## AsFBr⁻ + F dissociation channel of electron attachment to an isolated AsF2Br molecule
ωB97M-V//ωB97X-D3(BJ) results
remark: not checked against measurements; a ground state's spin is unsure
thermochemical threshold at 0 K: 3.11 eV

## W/Pt(111) (single adatom, B step, triangular microfacet)
transition-state theory on r2SCAN+rVV10 with PBEsol's prefactor results
remark: this method missed its lab check on barriers; the adatom is metastable, as it's lower once it enters or rearranges the surface; the slab's magnetism may be an artefact; the prefactor is assumed, and may be tenfold off
per-path rate constant for interlayer exchange down the step at 25 °C: 5.1e+09 s⁻¹
per-path rate constant for interlayer exchange down the step at 100 °C: 2e+10 s⁻¹
per-path rate constant for interlayer exchange down the step at 250 °C: 9.1e+10 s⁻¹

## amorphous oxide with a metal composition of In:Ga:Zn = 3:1:2, O atom (bonded to 3 In; 2.48 Å from the defect) at an O vacancy (charge +2; the missing O was bonded to 3 In and 1 Zn; nearest metals In at 2.4 Å, In at 2.4 Å, In at 2.4 Å, Zn at 2.9 Å and In at 3.2 Å)
DFT-r2SCAN results
remark: not checked against measurements; a learned potential made the glass; without the cell's charged background, about 0.2 eV higher per unit of positive charge; with the core hole its sign may differ
O 1s BE shift (initial state only) vs. mean O BE of the defect-free film: 0.02 eV
initial-state oxygen 1s core-electron binding energy minus that of the same atom without the defect: 0.73 eV

## adsorbate-free Rh(111), C atom (in C2H6NSi; bonded to 3 H and N; one of 2 alike) of reacted SiH3(NMe2) (split into C2H6NSi (on Rh) and 3 × H (on Rh)), coverage 1.01 × 10¹⁴ cm⁻²
RPBE ΔSCF on r2SCAN+rVV10 geometries results
remark: its lab check passed, but had no case like this; other products may be lower; the hole is probably overscreened in this small cell; a charge-transfer final state, so the main line may lie higher
binding energy of the C 1s photoemission line (zero at the Fermi level, calibrated using one measured line): 285.86 eV

## amorphous SiO2 with 4.1 OH per nm², bis(ethylcyclopentadienyl)ruthenium adsorbed on a full inhibitor layer of CF3COOH (bound by CF3COOH + OH* → C2O2F3* + H2O; 3.4 per nm²), less one molecule per cell,, 1.45 nm² cell
optB88-vdW//r2SCAN+rVV10 results
remark: not checked against measurements; one patch of a glass that a learned potential made; the slab has a lower form
molecular E_ads, negative for exothermic adsorption: -1.14 eV

## Si, Tc at an interstitial site, charge -1, spin 1, about Td symmetry, nucleus: Si with 4 Si at 2.31 to 2.38 Å and 1 Tc at 2.46 Å, 2.46 Å from the atom with the most spin, mean of 4 alike
r2SCAN on HSE06 geometries results
remark: sensitive to the k-mesh; the isotropic part lacks core polarization
isotropic part of the ²⁹Si hyperfine tensor: -12.9 MHz
²⁹Si anisotropic hyperfine parameter b (with A∥ = a + 2b): 4.55 MHz

## halite-type AlN with chromium replacing 50% of the host cations, fully relaxed Al24Cr24N48 supercell, one special quasi-random structure
DFT (LDA) results
remark: the same calculation in r2SCAN+rVV10 missed its lab check; a structure wasn't relaxed in its final electronic state; an electronic state is unsure; a structure has almost no gap, so the k-mesh may be too coarse; sensitive to the k-mesh or electronic state
total energy relative to the wurtzite structure: -232.2 meV per formula unit

## interstitial H in amorphous In-Ga-Zn oxide (In:Ga:Zn = 4:1:1), 174-atom sample no. 5
DFT-r2SCAN results
remark: a learned potential made the glass; not checked against measurements; the RPA puts such levels lower in energy; corrected for the glass's own relaxation; the trap may ionise in a larger cell
energy of the conduction band minimum relative to the (+1/-1) transition level, between each charge state's most favourable site: -0.99 eV

## unsupported (100) nanosheet comprising 6 cationic layers of orthorhombic Pca21-HfO2, polar axis ∥ c, double-sided NH3 adsorption at 1 per 25 Å² per face
r2SCAN+rVV10 results
remark: not checked against measurements; sensitive to the arrangement of H
average bond length of NH2 bonded to 2 cations on the surface with the higher vacuum level: 2.23 Å
average partial charge (Bader) on NH2 attached to 2 cations on the face where the vacuum level is higher: -0.57 e
mean d(M–O_2c) on the higher-E_vac face: 2.00 Å
avg. O Bader charge (bound to 2 cations, higher-E_vac face): -1.26 e
mean d(M–O_3c) on the higher-E_vac face: 2.14 Å
avg. O Bader charge (bound to 3 cations, higher-E_vac face): -1.35 e

## L10 CuAu (space group P4/mmm)
RPBE + Boltzmann transport with electron-phonon scattering results
remark: the same calculation in r2SCAN missed its lab check on Hall coefficients for a constant mean free path; the lattice has imaginary phonons at 295 K in one or more functionals
ordinary Hall effect (OHE) coefficient in a weak a-axis magnetic field at 295 K (negative for electrons): -0.502 ×10⁻¹⁰ m³/C
ordinary Hall coefficient R0 in the low-field limit (T = 295 K, H ∥ c, negative for electrons): -0.122 ×10⁻¹⁰ m³/C
295 K ordinary Hall coeff. (low field, avg. over directions, − for electrons, + for holes): -0.375 ×10⁻¹⁰ m³/C
lattice-scattering-limited Hall mobility at 295 K based on averages over directions: 11 cm2/V·s

## amorphous oxide with a metal composition of In:Ga:Zn = 5:1:6, In atom (bonded to 4 O; 2.70 Å from the defect) at interstitial H (charge -1; as a hydroxyl; nearest metals Zn at 2.3 Å, Zn at 2.4 Å, In at 2.7 Å, In at 2.7 Å and In at 3.1 Å)
LAK on r2SCAN geometries results
remark: such values missed their lab check, which had only other elements; a learned potential made the glass; metals trap two of the electrons, and in HSE06 such forms are almost never as stable as charge +1; includes a lasting rearrangement of the glass; the sign means little, as η is near 1
QCC C_Q for In-115: 280 MHz

## amorphous In-Ga-Zn oxide (In:Ga:Zn = 1:4:1), In atom (neighbours O at 2.11, 2.11, 2.17, 2.19, 2.26 and 2.57 Å; nearest metal Ga at 3.29 Å; 5.13 Å from the defect) at an O vacancy (charge +1; the missing O was bonded to 1 Ga and 2 Zn; nearest metals Ga at 1.8 Å, Zn at 2.0 Å, Zn at 2.3 Å, Ga at 3.2 Å and Ga at 3.5 Å)
LAK on r2SCAN geometries results
remark: a learned potential made the glass; this form is never the stable one in HSE06
s-channel spin population in the atom's projector augmented-wave sphere: 0.003 electrons
on-site p spin magnetisation within the PAW radius: 0.002 electrons
l = 2 spin population in the atom's PAW augmentation sphere: 0.000 electrons

## β-Si3N4, As-for-N substitution, N site with Si coordination number 3 and average bond distance 1.74 Å, supercell moment 0 μB for charge 0, 1 μB for charge -1
DFT-r2SCAN results
remark: one charge is never the lowest (negative U); from an extrapolated curve; such values missed their lab check
reorganization energy in charge state -1, from the optimized geometry of charge state 0: 1.52 eV
Huang-Rhys parameter for charge state -1, from the relaxed geometry of charge state 0: 31

## monoclinic ZrO2 (space group P21/c), vacancy of Zr, charge -3, spin 1/2, about C1 symmetry, nucleus: Zr with 7 O at 2.04 to 2.29 Å, 2.06 Å from the atom with the most spin
DD-PBE0 on HSE06 geometries results
remark: this charge is never the stable one; the sign means little, as η is near 1
⁹¹Zr quadrupole coupling constant CQ: 24.2 MHz

## first transition state in the aqueous oxidation of the Ge-Si bond of Ge(SiH3)(OH)2-SiH3 (a cluster model of SiGe) by H2O2 with HCl, 3 further explicit waters, etchant at 1 mol/L, its parts already together, multistep oxidation; at this point: Si-O forms, Ge-Si breaks and 2 H transfers
ωB97M-V/SMD//B3LYP-D4 results
Ge-Si WBO (bond to leaving group): 0.71
intrinsic atomic orbital partial charge on the central germanium atom: 0.69 e
net atomic charge of the leaving Si from IAO population analysis: 0.70 e

## SiClN(C(CH3)(NCH3))(CH3)_ads → SiN(C(CH3)(NCH3))(CH3)_ads + Cl_ads on IrSi(011) (Si termination, b < a < c)
harmonic transition-state theory on RPBE//rev-vdW-DF2 results
remark: the saddle has no imaginary mode on a rigid slab
log10(k1/s⁻¹), forward step, T = 200 °C: 6.8
log10(k1/s⁻¹), forward step, T = 300 °C: 7.7
log10(k1/s⁻¹), forward step, T = 400 °C: 8.4
300 °C reverse rate constant per site at unit coverages, log10(k/s⁻¹): 4.3

## Ru(acac)3 adsorbed on Al-terminated RuAl(100), acac: acetylacetonate
rev-vdW-DF2 results
shortest C-Al distance (adsorbate C, surface Al): 2.16 Å
shortest O-Al distance (adsorbate O, surface Al): 1.85 Å
max. C-C bond length (adsorbate): 1.52 Å
longest intra-adsorbate Ru-O bond length: 2.34 Å
longest intra-adsorbate C-O bond length: 1.46 Å

## Ba3Ge5 (space group Cmcm), r²SCAN geometry, b < a < c setting
DFT-PBEsol results
mean Fermi velocity vF: 3.61 ×10⁵ m/s

## MgO (space group Fm-3m), Co on Mg's site, charge +1, no free-carrier scattering
PBEsol (partly with r2SCAN force constants) + T-matrix and Boltzmann transport results
remark: the same calculation in r2SCAN missed its lab check on dopants that give free carriers; the defect's scattering is probably a little low
defect concentration for a 10% reduction in lattice thermal conductivity at 300 K: 6.3e+19 per cm³

## O vacancy with added F near the interface of amorphous HfO2 on monolayer MoS2, in the amorphous HfO2, 1.1 Å away from interface 1
HISS results
remark: one site in one model; the defect moves or rebonds away from this site; a lower structure may be missing; not checked against measurements
passivation reaction energy (negative if exothermic) exchanging atoms with F2 molecules (Fermi level at mid-gap of monolayer MoS2): -3.50 eV
passivation reaction energy (negative if exothermic) from HF, releasing 1/2 H2 (Fermi level at mid-gap of monolayer MoS2): -0.46 eV

## gas-phase reaction SeMe(CF3) → SeMe + CF3
PBE0-D3(BJ) results
Se-C bond length to the leaving ligand in the reactant: 1.949 Å
total WMBO to the leaving ligand: 0.96
relaxed force constant of the dissociating bond: 260 N/m
q_Bader(LG), reactant (LG = leaving group): -0.25 e
electronic dissociation energy to frozen fragments: 291 kJ/mol

## wurtzite Al0.75Sc0.25N with Ga on 16.7% of the cation sites, (0001) film at -1% biaxial strain, one quasi-random Al28Sc12Ga8N48 cell, single domain
r2SCAN+rVV10 results
remark: not checked against measurements
33 component of the piezoelectric stress tensor e: 1.74 C m⁻²
31 component of the piezoelectric stress tensor e: -0.71 C m⁻²
15 component of the piezoelectric stress tensor e: -0.35 C m⁻²
effective thin-film piezoelectric coefficient e31,f: -1.50 C m⁻²

## zincblende CdS (space group F-43m), Co at an interstitial site, dopant-favourable growth limit, μ_Co − μ_Co(elemental) = 0 eV
r2SCAN with HSE06 band edges results
remark: a lower state may be missing; not checked against measurements
defect formation energy ΔHD,q (q = +2, EF = EV): -1.18 eV
defect formation energy ΔHD,q (q = +1, EF = EV): 0.08 eV
E_form (EF at midgap): 0.93 eV

## RhZn13 (space group C2/m)
RPBE//rev-vdW-DF2 results
remark: not checked against measurements
enthalpy of formation at 298 K (harmonic approximation): -0.123 eV/atom